Computed values

PtGeO₂ (R3̄m, no. 166) by PBEsol → elastic constant C13 143.3 GPa, elastic constant C33 440.5 GPa, elastic constant C44 34.48 GPa, Poisson's ratio (Hill) 0.374, polycrystalline P-wave velocity 4.692 km/s, shear sound speed (polycrystalline) 2.105 km/s